tetragonal Sr<sub>3</sub>PbS<sub>4</sub> [I4/mmm, tetragonal] by r²SCAN → r2SCAN high-frequency relative permittivity 6.02
cubic Na<sub>3</sub>BiSe<sub>3</sub> [P2<sub>1</sub>3, cubic] by r²SCAN → r2SCAN high-frequency relative permittivity 6.76
rhombohedral NaTaO<sub>3</sub> (sodium tantalum oxide) [R-3c, rhombohedral] by r²SCAN → r2SCAN high-frequency relative permittivity 4.71
cubic Bi<sub>2</sub>O<sub>3</sub> (bismuth(III) oxide) [Fd-3m, cubic] by r²SCAN → r2SCAN high-frequency relative permittivity 4.90
Te3Se3 [R3] by r²SCAN → r2SCAN high-frequency relative permittivity 18.01
rhombohedral NaLuO<sub>2</sub> [R-3m, rhombohedral] by r²SCAN → r2SCAN high-frequency relative permittivity 3.42
tetragonal InGa<sub>2</sub>AlSb<sub>4</sub> [P-42m, tetragonal] by r²SCAN → r2SCAN high-frequency relative permittivity 13.83
Nb2MoO8 [P21] by r²SCAN → r2SCAN high-frequency relative permittivity 5.80
monoclinic Cd<sub>2</sub>SiTe<sub>2</sub>Se<sub>2</sub> [C2, monoclinic] by r²SCAN → r2SCAN high-frequency relative permittivity 7.51
monoclinic BaPbV<sub>2</sub>O<sub>7</sub> [Pc, monoclinic] by r²SCAN → r2SCAN high-frequency relative permittivity 4.06
orthorhombic BaGeSi [Pmn2<sub>1</sub>, orthorhombic] by r²SCAN → r2SCAN high-frequency relative permittivity 10.90
rhombohedral GaAlSe<sub>3</sub> [R3m, rhombohedral] by r²SCAN → r2SCAN high-frequency relative permittivity 6.98